{"formula": "Ca2Ga2Al", "sg": "C2/m", "xc": "r²SCAN", "imaginary part of the interband dielectric function at 0.5 eV": 29, "imaginary part of the interband dielectric function at 0.75 eV": 22, "imaginary part of the interband dielectric function at 1 eV": 21, "imaginary part of the interband dielectric function at 1.25 eV": 26, "imaginary part of the interband dielectric function at 1.5 eV": 26, "imaginary part of the interband dielectric function at 2 eV": 20}